Crystal	Case	Functional	Remark	Result
pristine Rh(111) slab	band of the bend of SiH bonded to three Rh (2 modes per cell) at the reacting site before the step SiH3* → SiH2* + H* (earlier: SiH4 dissociates at its bond to H), 1.0 nm² cell	r²SCAN+rVV10	not checked against measurements; two H had left the Si atom beforehand, which the equation doesn't show	infrared intensity (per cell, field normal to the surface) 0.0 km/mol
(101)-oriented alpha-cristobalite SiO2 with 4.9 Q3 Si-OH surface sites per nm²	band of the Mo-Cl stretch of Cl bonded to Mo (one mode per cell) at the reacting site after the step O-MoCl4* + BEt3 → O-MoEtCl3* + BEt2Cl (earlier: MoCl5 binds at O-H and loses Cl as HCl), 1.6 nm² cell	r²SCAN+rVV10	not checked against measurements; the product may have lower forms; less sure, as it couples to atoms that were held	infrared intensity (per cell, field normal to the surface) 9.2 km/mol
Si(111), with one H on each top Si atom	band of the bend of SiH bonded to three Si (8 modes per cell) at the reacting site after the step Si-H* + Hf(NEtMe)4 → Si-Hf(NEtMe)3* + HNEtMe, 1.2 nm² cell	GGA-PBEsol	not checked against measurements; the product may have lower forms	infrared intensity (per cell, field normal to the surface) 0.0 km/mol
a-InGaZnO4 surface at a coverage of 6.9 OH/nm²	band of the O-H stretch of hydrogen-bonded OH bonded to Ga and In (one mode per cell) at the reacting site before the step O-H* + MoO2Cl2 → O-MoO2Cl* + HCl, 1.2 nm² cell	GGA-PBEsol	not checked against measurements; one small patch, and a learned potential made the glass	infrared intensity (per cell, field normal to the surface) 8.9 km/mol
NH2/NH-terminated β-Si3N4(0001) (6.0 NH2 nm⁻², 6.0 NH nm⁻²)	band of the N-C stretch of CH2 bonded to C and N (mixed with the N-C stretch of CH3 bonded to N; the higher in wavenumber of 2 such; one mode per cell) at the reacting site before the step N-Hf(NH2)(NEtMe)2* + NH3 → N-Hf(NH2)2(NEtMe)* + HNEtMe (earlier: Hf(NEtMe)4 binds at N-H and loses NEtMe as HNEtMe, then NH3 replaces the grafted group's NEtMe with NH2, releasing HNEtMe), 1.5 nm² cell	rev-vdW-DF2	not checked against measurements	infrared intensity (per cell, field normal to the surface) 9.8 km/mol
bare α-Al2O3(0001)	band of the antisymmetric Al-O stretch of O bonded to three Al and Mo (mixed with the Al-F stretch of F bonded to Al and Mo; the lower in wavenumber of 2 such; one mode per cell) at the reacting site after the step MoF6 → MoF5* + F*, 1.4 nm² cell	rev-vdW-DF2	not checked against measurements; the product may have lower forms; less sure, as it couples to atoms that were held	infrared intensity (per cell, field normal to the surface) 2.6 km/mol
pristine Mo(110) slab	band of the in-plane vibration of H bonded to three Mo (mixed with the up-and-down vibration of H bonded to three Mo; 2 modes per cell) at the reacting site after the step NH2* → NH* + H* (earlier: NH2 is adsorbed alone), 1.1 nm² cell	GGA-PBEsol	not checked against measurements; the product may have lower forms	infrared intensity (per cell, field normal to the surface) 0.2 km/mol
unpassivated Ge(100) reconstructed into asymmetric dimers with p(2×2) periodicity	band of the C-H stretch of CH2 bonded to C and N (the higher in wavenumber of 2 such; one mode per cell) at the reacting site after the step Hf(NEtMe)4 → Hf(NEtMe)3* + NEtMe*, 1.3 nm² cell	GGA-PBEsol	not checked against measurements; another conformer than in r2SCAN+rVV10; the product may have lower forms; rough, from few k-points	infrared intensity (per cell, summed over both in-plane directions) 9.1 km/mol
zinc-blende ZnS(110) slab bearing two intact H2S, one SH and one H for every three surface Zn atoms	band of the torsion of SH2 bonded to Zn (one mode per cell) at the reacting site before the step S-H* + HfCl4 → S-HfCl3* + HCl, 1.2 nm² cell	GGA-PBEsol	not checked against measurements; rough, from few k-points	infrared intensity (per cell, summed over both in-plane directions) 130 km/mol
diamond(111), with one H on each top C atom	band of the antisymmetric Hf-N stretch of N bonded to two C and Hf (mixed with the torsion of CH3 bonded to N; skeletal bend at N bonded to two C and Hf; 2 modes per cell) at the reacting site after the step C-H* + Hf(NMe2)4 → C-Hf(NMe2)3* + HNMe2, 0.9 nm² cell	rev-vdW-DF2	not checked against measurements; the product may have lower forms; less sure, as it couples to atoms that were held	infrared intensity (per cell, field normal to the surface) 0.0 km/mol
bixbyite Y2O3(111) hydroxylated to 3.1 bridging OH groups per nm²	band of the bend of OH bonded to three Y (the higher in wavenumber of 2 such; one mode per cell) at the reacting site after the step O-H* + MoO2Cl2 → O-MoO2Cl* + HCl, 1.9 nm² cell	rev-vdW-DF2	not checked against measurements; the product may have lower forms	infrared intensity (per cell, field normal to the surface) 1.6 km/mol
pristine m-ZrO2(-111) surface	band of the antisymmetric deformation of CH3 bonded to N (mixed with the umbrella of CH3 bonded to N; the lower in wavenumber of 2 such; one mode per cell) at the reacting site after the step SiMe3(NMe2) → SiMe3* + NMe2*, 1.3 nm² cell	rev-vdW-DF2	not checked against measurements; the product may have lower forms	infrared intensity (per cell, field normal to the surface) 2.5 km/mol
hydroxylated hexagonal La2O3(0001) surface with 10.0 OH/nm²	band of the O-H stretch of OH bonded to three La (the lower in wavenumber of 2 such; one mode per cell) at the reacting site before the step O-H* + O-HfCl3* → (O)2HfCl2* + HCl (earlier: HfCl4 binds at O-H and loses Cl as HCl), 1.2 nm² cell	r²SCAN+rVV10	not checked against measurements; one of several forms of this termination	infrared intensity (per cell, field normal to the surface) 18 km/mol
pristine Ir(111) slab	band of the skeletal bend at N bonded to two C, Hf and Ir (mixed with the Hf-N stretch of N bonded to two C, Hf and Ir; the higher in wavenumber of 2 such; one mode per cell) at the reacting site after the step Hf(NMe2)4 → Hf(NMe2)3* + NMe2*, 1.0 nm² cell	r²SCAN+rVV10	not checked against measurements; the product may have lower forms	infrared intensity (per cell, field normal to the surface) 0.1 km/mol
OH-functionalized 4H-SiC(0001) with one group per top-layer Si atom	band of the Si-O stretch of OH bonded to Si (the higher in wavenumber of 2 such; one mode per cell), 1.0 nm² cell	rev-vdW-DF2	not checked against measurements; an idealized termination	infrared intensity (per cell, field normal to the surface) 350 km/mol
hydroxylated monoclinic HfO2(-111), with 2.3 terminal OH and 2.3 bridging OH per nm²	band of the antisymmetric Hf-O stretch of O bonded to four Hf (one mode per cell) at the reacting site before the step (O)2HfCl2* + H2O → (O)2HfCl(OH)* + HCl (earlier: HfCl4 binds at O-H and loses Cl as HCl, then the grafted group loses Cl as HCl to another O-H), 1.3 nm² cell	rev-vdW-DF2	not checked against measurements; less sure, as it couples to atoms that were held	infrared intensity (per cell, field normal to the surface) 12 km/mol
bare Ru(0001)	band of the C-H stretch of CH2 bonded to C and three Ru (the higher in wavenumber of 2 such; one mode per cell) at the reacting site after the step ZnEt* → Zn* + Et* (earlier: ZnEt2 dissociates at its bond to Et), 1.0 nm² cell	rev-vdW-DF2	not checked against measurements; the product may have lower forms	infrared intensity (per cell, field normal to the surface) 0.7 km/mol
Si0.5Ge0.5(100), with OH on each dimer's Si and H on its Ge, on alternate sides of the row	band of the bend of OH bonded to Si (mixed with the Si-O stretch of OH bonded to Si; motion of the slab's own bonds; one mode per cell) at the reacting site before the step O-H* + MoO2Cl2 → O-MoO2Cl* + HCl, 1.2 nm² cell	GGA-PBEsol	not checked against measurements; one random arrangement of the alloy	infrared intensity (per cell, field normal to the surface) 2.6 km/mol
bare (110) surface of InP	band of the antisymmetric deformation of CH3 bonded to N (3 modes per cell) at the reacting site after the step SiMe3(NMe2) → SiMe3* + NMe2*, 1.5 nm² cell	GGA-PBEsol	not checked against measurements; the product may have lower forms	infrared intensity (per cell, field normal to the surface) 4.5 km/mol
AlN(10-10) with all Al on-top sites singly occupied by NH2 and all N on-top sites by H	band of the N-C stretch of CH3 bonded to N (mixed with the C-C stretch of CH3 bonded to C; the 3rd highest in wavenumber of 3 such; 2 modes per cell) at the reacting site after the step N-H* + Hf(NEtMe)4 → N-Hf(NEtMe)3* + HNEtMe, 0.9 nm² cell	GGA-PBEsol	not checked against measurements; the product may have lower forms	infrared intensity (per cell, field normal to the surface) 6.1 km/mol